Computed values

With HSE06, we obtain for the (001) surface plane of Al7InN8 (Cm, monoclinic) (Al2N-terminated, with N beneath, from the bulk band edges) an ionization potential of 6.75 eV. With r2SCAN with HSE06 band edges, we obtain for a native aluminum interstitial (Al_i) in AlInO3 (P6_3/mmc, hexagonal) (remark: further charges may be stable) a trap level E_t − E_v (3+/2+) of 2.67 eV, a trap depth E_c − E_t (3+/2+) of 1.39 eV, a trap level E_t − E_v (2+/+) of 3.04 eV, a trap depth E_c − E_t (2+/+) of 1.01 eV, a trap level E_t − E_v (+/0) of 4.01 eV and a donor ionization energy (+/0) of 0.04 eV. Calculations on O migration by the vacancy mechanism in monoclinic AlNbO4 (C2/m) (charge: -2, path: the easiest) with HSE06 on a learned potential's paths yield a migration energy of 0.86 eV. Calculations on a defect pair of an yttrium atom occupying a hafnium lattice site and a lutetium atom occupying a hafnium lattice site (Y_Hf–Lu_Hf) in monoclinic HfO2 (P2_1/c, monoclinic) with PBE0 (remark: the host may rearrange around Lu_Hf–Y_Hf(+1); the host may rearrange around Y_Hf(+1)) yield an E_b (positive = bound) for Lu_Hf^{0} + Y_Hf^{+} -> (Lu_Hf–Y_Hf)^{+} of 1.13 eV. With r2SCAN, we obtain for a random mixed crystal of Ag0.75Cu2.25AsS4 (Pmn2_1, orthorhombic) an enthalpy of mixing of 15.0 meV atom⁻¹, an enthalpic interaction parameter of 0.213 eV per shared site, a density of 4.63 g/cc and a relative volume deviation from Vegard's law of -0.1 %. Calculations on a magnesium atom occupying a gallium lattice site (Mg_Ga) in AlGa2N3 (Imm2, orthorhombic) (in the growth that favours it most) with r2SCAN with HSE06 band edges (remark: further charges may be stable) yield a formation energy at the VBM for charge state 0 of 2.13 eV and a formation energy at the VBM for charge state -1 of 2.73 eV. Calculations on an yttrium-on-barium antisite (Y_Ba) in Y4BaSi5O17 (P2_1/m, monoclinic) with HSE06 yield a trap level E_t − E_v (+/0) of 5.84 eV and a donor ionization energy (+/0) of 0.81 eV. Calculations on the (100) surface plane of Cu2BaGe2O7 (Pnma, orthorhombic) (O-terminated, with BaGe2, 2 O and 4 O beneath) with r2SCAN yield a m_loc of the uppermost Cu sites of 0.61 μB. With HSE06, we obtain for CuAsO4 (C2/m, monoclinic) a calculated band gap of the monolayer of 2.46 eV. With r2SCAN, we obtain for the (001) surface plane of CaK3HP2O8 (C2/m, monoclinic) (terminated by a half layer of KH, with O beneath) an outward relaxation of surface K atoms relative to the slab center of -0.27 angstrom and an outward relaxation of surface H atoms relative to the slab center of 0.10 angstrom. With r2SCAN, we obtain for the (001) surface plane of MnAg4Sb2S6 (P2_1/c, monoclinic) (S-terminated, with Sb beneath) a direction-averaged surface stress (tensile positive) of 0.2 N/m. Calculations on a magnesium-on-strontium antisite (Mg_Sr) in TiMg3SrN4 (I4_1/a, tetragonal) with r2SCAN with HSE06 band edges yield a trap level E_t − E_v (+/0) of 0.28 eV, a donor ionization energy (+/0) of 3.32 eV, an acceptor ionization energy (0/-) of 3.31 eV and a trap depth E_c − E_t (0/-) of 0.28 eV. With r2SCAN, we obtain for the (112) surface plane of Co3Rb2S4 (Ibam, orthorhombic) (S-terminated, with Rb beneath) a filled surface-state level above E_v of 0.18 eV and a direction-averaged surface stress (tensile positive) of 0.3 N/m. With HSE06, we obtain for a random mixed crystal of GaP0.756Sb0.244 (F-43m, cubic) a calculated energy gap including spin-orbit interaction of 1.71 eV, a calculated E_g^dir of 1.91 eV, a calculated band gap bowing parameter of 1.23 eV and a band gap bowing with SOC of 1.39 eV. With r2SCAN, we obtain for the (211) surface of SrMg4Ge2 (P42/mnm) (ending in Mg over MgGe) an E_vac − E_F of 3.58 eV. Calculations on a defect pair of a phosphorus atom occupying a silicon lattice site and a magnesium atom occupying a silicon lattice site (P_Si–Mg_Si) in 4H-SiC with HSE06 (remark: shallow levels aren't counted) yield a most positive stable charge state of 1 e and a minimum stable defect charge q of -1 e. Calculations on a self-localized hole in HgNa2O2 (I4/mmm, tetragonal) with r2SCAN yield an energy gain of the trapped state over the delocalized state of 0.25 eV, a level position above the VBM of 0.67 eV and an energy cost of the lattice distortion of 0.42 eV. With r2SCAN+rVV10 with HSE06 band edges, we obtain for a sulfur atom occupying a fluorine lattice site (S_F) in PNF2 (Cmc2_1, orthorhombic) a FWHM at 300 K of the luminescence from electron capture by a centre of charge 0 of 0.71 eV. With r2SCAN with HSE06 band edges, we obtain for a germanium-on-cadmium antisite (Ge_Cd) in Cd2GeSiP4 (I-4, tetragonal) (site 2a at 0 0 0) a trap level E_t − E_v (2+/+) of 0.84 eV, a trap depth E_c − E_t (2+/+) of 1.24 eV, a trap level E_t − E_v (+/0) of 1.14 eV and a donor ionization energy (+/0) of 0.94 eV. Calculations on SiP (R3m) with r2SCAN+rVV10 yield a monolayer thickness between outermost atomic centers of 4.36 angstrom, a layer strain upon isolation from the bulk of 0.0 %, a stacking period per layer in the parent crystal of 7.69 angstrom and a shortest interlayer contact of 3.90 angstrom. Calculations on the (0001) surface of Ca3Cu2Al7 (R-3m) (ending in half a plane of Al over Ca) with r2SCAN yield a direction-averaged surface stress (tensile positive) of 1.7 N/m. Calculations on the (21-34) surface plane of ScLa3O6 (R-3, rhombohedral) (LaO-terminated, with LaO and O beneath, from the bulk band edges) with r2SCAN yield an ionization potential of 4.73 eV. Calculations on the (100) surface plane of SrFe3O13P3 (P2_1/m, monoclinic) (O-terminated, with 2 O beneath) with r2SCAN+U yield a γ_surf of 0.75 J m⁻². With HSE06, we obtain for a cobalt atom occupying a zinc lattice site (Co_Zn) in Zn3Cu6As4S12 (R3, rhombohedral) an acceptor ionization energy (0/-) of 1.18 eV and a trap depth E_c − E_t (0/-) of 0.46 eV.